RuCo3 (P-6m2), neutral Ru-on-Co antisite (next to 9 Co and 3 Ru), 36-atom cell; BEEF-vdW; DOS within ~0.4 eV of EF 1.169 states/eV per atom; spin polarization near EF -20.36 %; cell spin magnetic moment 37.66 μ_B; max. atomic spin moment ms 1.701 μ_B
palladium ditelluride (PdTe2) (Pnma), neutral Pd vacancy, calculated in a cell of 24 atoms; HSE06 hybrid DFT; DOS within ~0.4 eV of EF 0.377 states/eV per atom
WHfSi2C4 (P3m1), Ge on the C site (next to 4 Si), 1 out of 16; r2SCAN+D3(BJ)-ATM; DOS within ~0.4 eV of EF 0.326 states/eV per atom
Al4Ga4N5As3 (Cm); HSE03; DOS within ~0.4 eV of EF 0.046 states/eV per atom
Al2IrHf (Cmcm); HSE06 hybrid DFT; DOS within ~0.4 eV of EF 0.338 states/eV per atom
Ga5InAg (P4/mmm), Mg on the Ag site, 1 out of 8; BEEF-vdW; DOS within ~0.4 eV of EF 0.388 states/eV per atom
Nb2TiC2 (C2/c), Ag on the Ti site, 1 out of 6; HISS; DOS within ~0.4 eV of EF 0.330 states/eV per atom
Ni5Cr3 (Cmmm), neutral Ni vacancy (site 1 of 3), calculated in a cell of 32 atoms; r2SCAN+rVV10 (remark: doubtful); DOS within ~0.4 eV of EF 0.990 states/eV per atom; spin polarization near EF 36.91 %; cell spin magnetic moment 26.4 μ_B; max. atomic spin moment ms 2.855 μ_B
InZr2ScN (P4/mmm), neutral N vacancy, calculated in a cell of 30 atoms; HSE06 hybrid DFT; DOS within ~0.4 eV of EF 0.521 states/eV per atom
LiNa3Po4Se4S4 (C222); DFT (PBEsol); DOS within ~0.4 eV of EF 0.234 states/eV per atom; mixing energy relative to NaPoSeS and LiPoSeS in the I-4m2 structure 2.727 meV atom⁻¹
Al2Nb7HfC6 (P3m1); r2SCAN+rVV10; DOS within ~0.4 eV of EF 0.235 states/eV per atom
Ga4PtY (P2_1/m); DFT (PBEsol); DOS within ~0.4 eV of EF 0.269 states/eV per atom